- AuCN (gold(I) cyanide) in P6mm, no. 183: r2SCAN+rVV10 ρ 7.62 g/cm³, energy relative to competing phases 396 meV/atom, E_coh per atom 5.06 eV/atom; vs measured: density 7.12 g/cm³ (298 K)
- Zr4Cu2N (zirconium copper nitride) in Fd-3m, no. 227: r2SCAN ρ 7.24 g/cm³, energy relative to competing phases -1 meV/atom, E_coh per atom 5.76 eV/atom, density of states at the Fermi energy 0.70 per eV per atom
- RuGe53 (ruthenium germanide) in F-43m, no. 216: r2SCAN ρ 5.34 g/cm³, energy relative to competing phases 39 meV/atom, E_coh per atom 3.90 eV/atom
- BaPtGe (barium platinum germanide) in P2_13, no. 198: r2SCAN ρ 8.59 g/cm³, energy relative to competing phases -177 meV/atom, E_coh per atom 4.89 eV/atom, density of states at the Fermi energy 0.21 per eV per atom
- Pt5Cd intermetallic in Cmmm, no. 65: r2SCAN+rVV10 ρ 19.32 g/cm³, energy relative to competing phases 6 meV/atom, E_coh per atom 5.50 eV/atom, density of states at the Fermi energy 0.89 per eV per atom
- Ca3CdTi8F40 in Cm: PBE0 ρ 2.80 g/cm³, energy relative to competing phases 25 meV/atom
- CaF4S2Sb2 in I4/mmm, no. 139: r2SCAN ρ 4.97 g/cm³, energy relative to competing phases 121 meV/atom, E_coh per atom 3.96 eV/atom
- Nb4As3 (niobium arsenide) in Cmcm, no. 63: PBEsol ρ 8.29 g/cm³, energy relative to competing phases 25 meV/atom, density of states at the Fermi energy 0.56 per eV per atom
- CsCl-type LiMg: r2SCAN ρ 1.28 g/cm³, energy relative to competing phases -3 meV/atom, E_coh per atom 1.70 eV/atom, density of states at the Fermi energy 0.39 per eV per atom
- cubic chromium nitride: r2SCAN+rVV10 ρ 6.21 g/cm³, energy relative to competing phases -326 meV/atom, E_coh per atom 5.20 eV/atom; vs measured: density 6.12 g/cm³ (fcc), cohesive energy 5.14 eV per atom (NaCl type)
- La3HgO2 (lanthanum mercury oxide) in Immm, no. 71: r2SCAN ρ 7.66 g/cm³, energy relative to competing phases 10 meV/atom, density of states at the Fermi energy 0.57 per eV per atom
- chalcopyrite cadmium tin phosphide: r2SCAN ρ 4.77 g/cm³, energy relative to competing phases -26 meV/atom, E_coh per atom 2.95 eV/atom; vs measured: density 4.86 g/cm³ (chalcopyrite, from lattice constants)